Calculated properties

With DFT-r2SCAN, we obtain for an N vacancy near the interface of Si3N4 on the polar faces of Al0.25Ga0.75N (2.3 Å into the amorphous Si3N4 from interface 2, the N face, (000-1), of Al0.25Ga0.75N against Si3N4, at a site bonded to 3 Si) (remark: one site in one model; a metastable level in HSE06; a nearby site is lower; a lower state of another sort isn't counted; the defect moves or rebonds away from this site; not converged with the cell's size; the same calculation in HSE06 missed its lab check) a thermodynamic charge-state transition energy (0/-1) from the valence band top of Al₀.₂₅Ga₀.₇₅N of 1.84 eV.

Calculations on N-vacancy defect near the interface between Al₂O₃ and Al₀.₂₅Ga₀.₇₅N(0001) (1.5 Å into the Al0.25Ga0.75N from interface 1, the Ga face, (0001), of Al0.25Ga0.75N against Al2O3, at a site bonded to 1 Al + 3 Ga) with DFT-r2SCAN (remark: one site in one model; one charge is only metastable; the same calculation in HSE06 missed its lab check) yield a thermodynamic charge-state transition energy (-1/-2) from the valence band top of Al₀.₂₅Ga₀.₇₅N of 3.61 eV and a thermodynamic charge-state transition energy (-2/-3) from the valence band top of Al₀.₂₅Ga₀.₇₅N of 3.71 eV.